Q: What does DFT (r2SCAN) give for rhombohedral SrLu₂HfO₆ (R-3, rhombohedral)?
A: The bulk modulus B is 126 GPa.

Q: What does DFT (PBEsol) give for tetragonal Nb₂TiMo (P4/mmm, tetragonal)?
A: The bulk modulus B is 178 GPa.

Task: estimate the MACE-MPA-0 (machine-learned potential) result for tetragonal ScPt₅As (P4/mmm, tetragonal) (same cell size and shape as ScPt₅P).
Answer: bulk modulus B 265 GPa

Q: What does DFT (PBEsol) give for rhombohedral Hf₅ZrS₃ (R3, rhombohedral)?
A: The bulk modulus B is 142 GPa.

Q: What does MACE-MPA-0 (machine-learned potential) give for rhombohedral W₄C₃ (R-3m, rhombohedral)?
A: The bulk modulus B is 311 GPa.

Task: estimate the PET-OMat-S (machine-learned potential) result for tetragonal Y₄LuP₅ (I4/m, tetragonal).
Answer: bulk modulus B 84 GPa

Task: estimate the DFT (PBEsol) result for tetragonal CsRbRuCl₄Br₂ (I-4m2, tetragonal).
Answer: bulk modulus B 13 GPa

Q: What does rev-vdW-DF2 give for AsO2 (Pmna)?
A: The bulk modulus B is 44 GPa.

Task: estimate the PET-OMat-S (machine-learned potential) result for tetragonal NaMnAs (P4/nmm, tetragonal) (4.5 GPa).
Answer: bulk modulus B 63 GPa

Q: What does EAM (force field) give for orthorhombic TiCu₆Al (Pmm2, orthorhombic) (remark: doubtful: it relaxed to a cell whose proportions differ from the given one's by over 8%)?
A: The bulk modulus B is 90 GPa.

Q: What does MACE-MPA-0 (machine-learned potential) give for tetragonal Cu₈Ga (I4/mmm, tetragonal)?
A: The bulk modulus B is 125 GPa.

Task: estimate the PET-OMat-S+D3(BJ) (machine-learned potential) result for tetragonal Ag₃CuTl₄Te₈ (P-4, tetragonal).
Answer: bulk modulus B 39 GPa

Q: What does hybrid DFT (HSE06) give for La6LuSe8 (Fm-3m)?
A: The bulk modulus B is 64 GPa.

Task: estimate the DFT (PBEsol) result for rhombohedral KCdN₃O₆ (R3, rhombohedral).
Answer: bulk modulus B 32 GPa

Task: estimate the MACE-MPA-0 (machine-learned potential) result for monoclinic MoRuCo (P2₁/m, monoclinic).
Answer: bulk modulus B 259 GPa

Q: What does DFT (PBEsol) give for trigonal HgZn₅S₅Se (P3m1, trigonal)?
A: The bulk modulus B is 71 GPa.

Q: What does DFT (PBEsol) give for tetragonal WCo₄Ga₃ (P4/mmm, tetragonal)?
A: The bulk modulus B is 226 GPa.

Q: What does PET-OMat-S (machine-learned potential) give for monoclinic Sc₆P₂SbAs₃ (Cm, monoclinic)?
A: The bulk modulus B is 83 GPa.

Task: estimate the PET-OMat-S (machine-learned potential) result for rhombohedral HfSc₃Ru₆Ni₂ (R3m, rhombohedral).
Answer: bulk modulus B 186 GPa

Q: What does DFT (PBEsol) give for tetragonal Na₂MgSiS₄ (I-42m, tetragonal)?
A: The bulk modulus B is 35 GPa.

Q: What does DFT (PBEsol) give for orthorhombic Zr₃Bi₂Sn (Cmcm, orthorhombic)?
A: The bulk modulus B is 94 GPa.

Q: What does DFT (LDA) give for cubic Ge₃P₄ (P-43m, cubic)?
A: The bulk modulus B is 62 GPa.

Q: What does DFT (PBEsol) give for tetragonal Fe₇Ga (I4/mmm, tetragonal)?
A: The bulk modulus B is 153 GPa.

Q: What does DFT (r2SCAN) give for cubic LuNi₆Se₈ (Fm-3m, cubic)?
A: The bulk modulus B is 73 GPa.